Calculated properties

crystal	system	theory	remark	result
short-circuited Mo(110)/Pca2_1-Hf0.5Zr0.5O2(001)/Mo(110) heterostructure	8 cation planes thick, ordered alloy, bcc Mo strained to fit the film, abrupt single-domain model, polarization counted from cubic fluorite, with 1/2 F added for each outermost cation at its top interface, polarized toward the top interface, planes counted from the interface that the polarization points away from	r²SCAN+rVV10	not checked against measurements	local density of states at the Fermi energy in cation plane 1 0.092 per eV per cation; local density of states at the Fermi energy in cation plane 2 0.0050 per eV per cation; local density of states at the Fermi energy in cation plane 3 0.00027 per eV per cation; local density of states at the Fermi energy in cation plane 4 2.3e-05 per eV per cation; local density of states at the Fermi energy in cation plane 5 3e-05 per eV per cation; local density of states at the Fermi energy in cation plane 6 0.00036 per eV per cation
shorted MIM structure with cobalt-terminated CoAl(001) plates and a (001)-oriented P4mm BaTiO3 insulator	17 cation layers, BaO-terminated, CsCl-type CoAl strained to match the film, abrupt interfaces, single domain, layers numbered from the interface the polarization points away from	r²SCAN+rVV10	not checked against measurements	local density of states at the Fermi energy in cation plane 1 0.045 per eV per cation; local density of states at the Fermi energy in cation plane 2 0.027 per eV per cation; local density of states at the Fermi energy in cation plane 3 0.0013 per eV per cation; local density of states at the Fermi energy in cation plane 4 0.0012 per eV per cation; local density of states at the Fermi energy in cation plane 5 2.4e-05 per eV per cation; local density of states at the Fermi energy in cation plane 6 0.00018 per eV per cation
shorted MIM structure with rhodium-terminated RhAl(001) plates and a (001)-oriented P4mm PbTiO3 insulator	16 cation planes thick, ending in TiO2 below and PbO above, CsCl-type RhAl strained to fit the film, abrupt single-domain model, polarized toward the top interface, planes counted from the interface that the polarization points away from	r²SCAN+rVV10	not checked against measurements; the electrode is strained by up to 7.8%	local density of states at the Fermi energy in cation plane 1 0.039 per eV per cation; local density of states at the Fermi energy in cation plane 2 0.0038 per eV per cation; local density of states at the Fermi energy in cation plane 3 0.00094 per eV per cation; local density of states at the Fermi energy in cation plane 4 0.00014 per eV per cation; local density of states at the Fermi energy in cation plane 5 3e-05 per eV per cation; local density of states at the Fermi energy in cation plane 6 9e-06 per eV per cation
ferroelectric t-PbTiO3(001) (P4mm) between (001)-oriented iridium plates with no voltage across them	17 cation planes thick, ending in PbO, fcc Ir strained to fit the film, abrupt single-domain model, planes counted from the interface that the polarization points away from	r²SCAN+rVV10	not checked against measurements	local density of states at the Fermi energy in cation plane 1 0.11 per eV per cation; local density of states at the Fermi energy in cation plane 2 0.021 per eV per cation; local density of states at the Fermi energy in cation plane 3 0.0029 per eV per cation; local density of states at the Fermi energy in cation plane 4 0.00055 per eV per cation; local density of states at the Fermi energy in cation plane 5 9.9e-05 per eV per cation; local density of states at the Fermi energy in cation plane 6 1.8e-05 per eV per cation
short-circuited Rh(111)/Pca2_1-HfO2(001)/Rh(111) heterostructure	8 cation planes thick, fcc Rh strained to fit the film, abrupt single-domain model, polarization counted from cubic fluorite, planes counted from the interface that the polarization points away from	r²SCAN+rVV10	not checked against measurements; the electrode is strained by up to 5.8%	local density of states at the Fermi energy in cation plane 1 0.050 per eV per cation; local density of states at the Fermi energy in cation plane 2 0.0027 per eV per cation; local density of states at the Fermi energy in cation plane 3 0.00019 per eV per cation; local density of states at the Fermi energy in cation plane 4 1.6e-05 per eV per cation; local density of states at the Fermi energy in cation plane 5 3.7e-05 per eV per cation; local density of states at the Fermi energy in cation plane 6 0.00046 per eV per cation
a shorted capacitor of polar (Pca21) Hf0.5Zr0.5O2 (001) between Si-ended CoSi2(001) electrodes	8 cation planes thick, ordered alloy, fluorite-type CoSi2 strained to fit the film, abrupt single-domain model, polarization counted from cubic fluorite, planes counted from the interface that the polarization points away from	r²SCAN+rVV10	not checked against measurements; the electrode is strained by up to 5.1%	local density of states at the Fermi energy in cation plane 1 0.052 per eV per cation; local density of states at the Fermi energy in cation plane 2 0.0058 per eV per cation; local density of states at the Fermi energy in cation plane 3 0.00021 per eV per cation; local density of states at the Fermi energy in cation plane 4 1.5e-05 per eV per cation; local density of states at the Fermi energy in cation plane 5 2.8e-05 per eV per cation; local density of states at the Fermi energy in cation plane 6 0.00037 per eV per cation
a shorted capacitor of wurtzite Al0.67Sc0.33N (0001) between Rh-ended RhAl(001) electrodes	8 cation planes thick, ordered alloy with zigzag chains of the rarer cation, CsCl-type RhAl strained to fit the film, abrupt single-domain model, planes counted from the interface that the polarization points away from	r²SCAN+rVV10	not checked against measurements; the electrode is strained by up to 5.3%	local density of states at the Fermi energy in cation plane 1 0.033 per eV per cation; local density of states at the Fermi energy in cation plane 2 0.0046 per eV per cation; local density of states at the Fermi energy in cation plane 3 0.00055 per eV per cation; local density of states at the Fermi energy in cation plane 4 0.00016 per eV per cation; local density of states at the Fermi energy in cation plane 5 0.00049 per eV per cation; local density of states at the Fermi energy in cation plane 6 0.0028 per eV per cation
(0001)-oriented wurtzite Al0.67Sc0.33N between shorted (110)-oriented molybdenum electrodes	8 cation planes thick, ordered alloy with zigzag chains of the rarer cation, bcc Mo strained to fit the film, abrupt single-domain model, with 2/3 N added for each outermost cation at its top interface, polarized away from the top interface, planes counted from the interface that the polarization points away from	r²SCAN+rVV10	not checked against measurements; an electrode reconstructed	local density of states at the Fermi energy in cation plane 1 0.022 per eV per cation; local density of states at the Fermi energy in cation plane 2 0.0026 per eV per cation; local density of states at the Fermi energy in cation plane 3 0.00029 per eV per cation; local density of states at the Fermi energy in cation plane 4 9.4e-05 per eV per cation; local density of states at the Fermi energy in cation plane 5 0.00026 per eV per cation; local density of states at the Fermi energy in cation plane 6 0.0013 per eV per cation
wurtzite AlN(0001) capacitor with Co(0001) electrodes under short-circuit boundary conditions	8 cation planes thick, hcp Co strained to fit the film, abrupt single-domain model, planes counted from the interface that the polarization points away from	r²SCAN+rVV10	not checked against measurements; an electrode reconstructed	local density of states at the Fermi energy in cation plane 1 0.0074 per eV per cation; local density of states at the Fermi energy in cation plane 2 0.00073 per eV per cation; local density of states at the Fermi energy in cation plane 3 7.3e-05 per eV per cation; local density of states at the Fermi energy in cation plane 4 1.2e-05 per eV per cation; local density of states at the Fermi energy in cation plane 5 5.2e-05 per eV per cation; local density of states at the Fermi energy in cation plane 6 0.00041 per eV per cation
a shorted capacitor of wurtzite AlN (0001) between W(110) electrodes	8 cation planes thick, bcc W strained to fit the film, abrupt single-domain model, polarized from bottom to top, with one N moved from the film's outermost layer into the electrode at the bottom interface, one per 42 Å², neutral cell, planes counted from the interface that the polarization points away from	r²SCAN+rVV10	not checked against measurements	local density of states at the Fermi energy in cation plane 1 0.019 per eV per cation; local density of states at the Fermi energy in cation plane 2 0.0012 per eV per cation; local density of states at the Fermi energy in cation plane 3 0.00012 per eV per cation; local density of states at the Fermi energy in cation plane 4 1.6e-05 per eV per cation; local density of states at the Fermi energy in cation plane 5 4.7e-05 per eV per cation; local density of states at the Fermi energy in cation plane 6 0.00060 per eV per cation
a shorted capacitor of tetragonal (P4mm) BaTiO3 (001) between Rh-ended RhAl(001) electrodes	16 cation planes thick, ending in TiO2 below and BaO above, CsCl-type RhAl strained to fit the film, abrupt single-domain model, polarized toward the top interface, reached by spontaneous reversal from the opposite polarity, planes counted from the interface that the polarization points away from	r²SCAN+rVV10	not checked against measurements; the electrode is strained by up to 5.7%	local density of states at the Fermi energy in cation plane 1 0.16 per eV per cation; local density of states at the Fermi energy in cation plane 2 0.0061 per eV per cation; local density of states at the Fermi energy in cation plane 3 0.0095 per eV per cation; local density of states at the Fermi energy in cation plane 4 0.00016 per eV per cation; local density of states at the Fermi energy in cation plane 5 0.00053 per eV per cation; local density of states at the Fermi energy in cation plane 6 7e-06 per eV per cation
shorted BaTiO3 FeCAP (P4mm phase, (001) orientation) with RuO2-terminated SrRuO3(001) on both sides	9 cation planes thick, ending in BaO, cubic perovskite SrRuO3 strained to fit the film, abrupt single-domain model, polarity named as it started, planes counted from the interface that the polarization points away from	r²SCAN+rVV10	not checked against measurements; the film lost most of its polarization as it relaxed	local density of states at the Fermi energy in cation plane 1 0.024 per eV per cation; local density of states at the Fermi energy in cation plane 2 0.036 per eV per cation; local density of states at the Fermi energy in cation plane 3 0.00096 per eV per cation; local density of states at the Fermi energy in cation plane 4 0.0014 per eV per cation; local density of states at the Fermi energy in cation plane 5 4.7e-05 per eV per cation; local density of states at the Fermi energy in cation plane 6 0.0015 per eV per cation
short-circuited Ru(0001)/Pca2_1-Hf0.5Zr0.5O2(111)/Ru(0001) heterostructure	6 cation planes thick, ordered alloy, hcp Ru strained to fit the film, abrupt single-domain model, polarization counted from cubic fluorite, with 1 O removed for each outermost cation at its top interface, polarized toward the top interface, planes counted from the interface that the polarization points away from	r²SCAN+rVV10	not checked against measurements	local density of states at the Fermi energy in cation plane 1 0.096 per eV per cation; local density of states at the Fermi energy in cation plane 2 0.0057 per eV per cation; local density of states at the Fermi energy in cation plane 3 0.00032 per eV per cation; local density of states at the Fermi energy in cation plane 4 0.00075 per eV per cation; local density of states at the Fermi energy in cation plane 5 0.017 per eV per cation; local density of states at the Fermi energy in cation plane 6 0.25 per eV per cation
ferroelectric o-phase (Pca21) Hf0.5Zr0.5O2 (111) layer between two grounded N-terminated WN (0001) contacts	6 cation planes thick, ordered alloy, NiAs-type WN strained to fit the film, abrupt single-domain model, polarization counted from cubic fluorite, planes counted from the interface that the polarization points away from	r²SCAN+rVV10	not checked against measurements; an electrode reconstructed	local density of states at the Fermi energy in cation plane 1 0.0064 per eV per cation; local density of states at the Fermi energy in cation plane 2 0.00037 per eV per cation; local density of states at the Fermi energy in cation plane 3 1.9e-05 per eV per cation; local density of states at the Fermi energy in cation plane 4 9.3e-06 per eV per cation; local density of states at the Fermi energy in cation plane 5 0.00016 per eV per cation; local density of states at the Fermi energy in cation plane 6 0.0037 per eV per cation
short-circuited metal-insulator-metal stack of W(110), monoclinic P21/c ZrO2(001) and W(110)	8 cation planes thick, clamped to the polar phase's lattice, twofold axis a along the polar phase's long axis, bcc W strained to fit the film, abrupt single-domain model, planes counted from an interface, mean of both sides	r²SCAN+rVV10	not checked against measurements	local density of states at the Fermi energy in cation plane 1 0.14 per eV per cation; local density of states at the Fermi energy in cation plane 2 0.0059 per eV per cation; local density of states at the Fermi energy in cation plane 3 0.000405 per eV per cation; local density of states at the Fermi energy in cation plane 4 3.4e-05 per eV per cation
a shorted capacitor of polar (Pca21) Hf0.5Zr0.5O2 (001) between Ta-ended TaN(111) electrodes	8 cation planes thick, ordered alloy, rock-salt TaN strained to fit the film, abrupt single-domain model, polarization counted from cubic fluorite, polarized from bottom to top, with one O moved from the film's outermost layer into the electrode at the bottom interface, one per 79 Å², neutral cell, planes counted from the interface that the polarization points away from	r²SCAN+rVV10	not checked against measurements; an electrode reconstructed; the defect is spread over several sites	local density of states at the Fermi energy in cation plane 1 0.21 per eV per cation; local density of states at the Fermi energy in cation plane 2 0.0094 per eV per cation; local density of states at the Fermi energy in cation plane 3 0.00077 per eV per cation; local density of states at the Fermi energy in cation plane 4 8.9e-05 per eV per cation; local density of states at the Fermi energy in cation plane 5 5.8e-05 per eV per cation; local density of states at the Fermi energy in cation plane 6 0.00076 per eV per cation
short-circuited Cu(111)/Pca2_1-HfO2(001)/Cu(111) heterostructure	8 cation planes thick, fcc Cu strained to fit the film, abrupt single-domain model, polarization counted from cubic fluorite, planes counted from the interface that the polarization points away from	r²SCAN+rVV10	not checked against measurements; the electrode is strained by up to 5.3%	local density of states at the Fermi energy in cation plane 1 0.052 per eV per cation; local density of states at the Fermi energy in cation plane 2 0.0025 per eV per cation; local density of states at the Fermi energy in cation plane 3 0.00017 per eV per cation; local density of states at the Fermi energy in cation plane 4 1.8e-05 per eV per cation; local density of states at the Fermi energy in cation plane 5 5.1e-05 per eV per cation; local density of states at the Fermi energy in cation plane 6 0.00056 per eV per cation
shorted PbZr0.5Ti0.5O3 FeCAP (P4mm phase, (001) orientation) with NiO2-terminated LaNiO3(001) on both sides	17 cation planes thick, ending in PbO, ordered alloy, cubic perovskite LaNiO3 strained to fit the film, abrupt single-domain model, planes counted from the interface that the polarization points away from	r²SCAN+rVV10	not checked against measurements; the electrode is strained by up to 5.1%	local density of states at the Fermi energy in cation plane 1 0.34 per eV per cation; local density of states at the Fermi energy in cation plane 2 0.024 per eV per cation; local density of states at the Fermi energy in cation plane 3 0.039 per eV per cation; local density of states at the Fermi energy in cation plane 4 0.0028 per eV per cation; local density of states at the Fermi energy in cation plane 5 0.0048 per eV per cation; local density of states at the Fermi energy in cation plane 6 0.00033 per eV per cation
a shorted capacitor of tetragonal (P4mm) PbTiO3 (001) between Ir-ended IrAl(001) electrodes	17 cation planes thick, ending in PbO, CsCl-type IrAl strained to fit the film, abrupt single-domain model, planes counted from the interface that the polarization points away from	r²SCAN+rVV10	not checked against measurements; the electrode is strained by up to 8.3%	local density of states at the Fermi energy in cation plane 1 0.13 per eV per cation; local density of states at the Fermi energy in cation plane 2 0.041 per eV per cation; local density of states at the Fermi energy in cation plane 3 0.0046 per eV per cation; local density of states at the Fermi energy in cation plane 4 0.0013 per eV per cation; local density of states at the Fermi energy in cation plane 5 0.00012 per eV per cation; local density of states at the Fermi energy in cation plane 6 4.1e-05 per eV per cation
ferroelectric o-phase (Pca21) Hf0.5Zr0.5O2 (001) layer between two grounded Ti-terminated TiN (111) contacts	8 cation planes thick, ordered alloy, rock-salt TiN strained to fit the film, abrupt single-domain model, polarization counted from cubic fluorite, with 1 O added for each outermost cation at its top interface, polarized away from the top interface, planes counted from the interface that the polarization points away from	r²SCAN+rVV10	not checked against measurements; the film became distorted at an interface	local density of states at the Fermi energy in cation plane 1 0.023 per eV per cation; local density of states at the Fermi energy in cation plane 2 0.0014 per eV per cation; local density of states at the Fermi energy in cation plane 3 0.00011 per eV per cation; local density of states at the Fermi energy in cation plane 4 5.1e-05 per eV per cation; local density of states at the Fermi energy in cation plane 5 0.00050 per eV per cation; local density of states at the Fermi energy in cation plane 6 0.0075 per eV per cation
metal–ferroelectric–metal stack (P4mm PbTiO3 (001) film, TiN (001) electrodes, short-circuited)	16 cation planes thick, ending in TiO2 below and PbO above, rock-salt TiN strained to fit the film, abrupt single-domain model, polarized toward the top interface, planes counted from the interface that the polarization points away from	r²SCAN+rVV10	not checked against measurements; the electrode is strained by up to 8.1%	local density of states at the Fermi energy in cation plane 1 0.41 per eV per cation; local density of states at the Fermi energy in cation plane 2 0.0041 per eV per cation; local density of states at the Fermi energy in cation plane 3 0.26 per eV per cation; local density of states at the Fermi energy in cation plane 4 0.0023 per eV per cation; local density of states at the Fermi energy in cation plane 5 0.19 per eV per cation; local density of states at the Fermi energy in cation plane 6 0.0021 per eV per cation
ferroelectric t-PbTiO3(001) (P4mm) between (001)-oriented palladium plates with no voltage across them	16 cation planes thick, ending in TiO2 below and PbO above, fcc Pd strained to fit the film, abrupt single-domain model, polarized away from the top interface, planes counted from the interface that the polarization points away from	r²SCAN+rVV10	not checked against measurements	local density of states at the Fermi energy in cation plane 1 0.19 per eV per cation; local density of states at the Fermi energy in cation plane 2 0.063 per eV per cation; local density of states at the Fermi energy in cation plane 3 0.015 per eV per cation; local density of states at the Fermi energy in cation plane 4 0.0054 per eV per cation; local density of states at the Fermi energy in cation plane 5 0.00064 per eV per cation; local density of states at the Fermi energy in cation plane 6 0.00032 per eV per cation
short-circuited TiB2(0001)/AlN(0001)/TiB2(0001) capacitor with a wurtzite film and B-terminated electrodes	film thickness 8 cation planes, AlB2-type TiB2 electrodes strained to the film, sharp interfaces, single domain, plane index increasing in the direction of P	r²SCAN+rVV10	not checked against measurements	local density of states at the Fermi energy in cation plane 1 0.0018 per eV per cation; local density of states at the Fermi energy in cation plane 2 0.00011 per eV per cation; local density of states at the Fermi energy in cation plane 3 1.1e-05 per eV per cation; local density of states at the Fermi energy in cation plane 4 2.7e-06 per eV per cation; local density of states at the Fermi energy in cation plane 5 7.8e-06 per eV per cation; local density of states at the Fermi energy in cation plane 6 6.8e-05 per eV per cation
shorted PbTiO3 FeCAP (P4mm phase, (001) orientation) with SrO-terminated SrRuO3(001) on both sides	17 cation planes thick, ending in TiO2, cubic perovskite SrRuO3 strained to fit the film, abrupt single-domain model, with Al in place of all the outermost cations at its top interface, polarized toward the top interface, planes counted from the interface that the polarization points away from	r²SCAN+rVV10	not checked against measurements	local density of states at the Fermi energy in cation plane 1 0.012 per eV per cation; local density of states at the Fermi energy in cation plane 2 0.0044 per eV per cation; local density of states at the Fermi energy in cation plane 3 0.00047 per eV per cation; local density of states at the Fermi energy in cation plane 4 0.00038 per eV per cation; local density of states at the Fermi energy in cation plane 5 3.1e-05 per eV per cation; local density of states at the Fermi energy in cation plane 6 4.5e-05 per eV per cation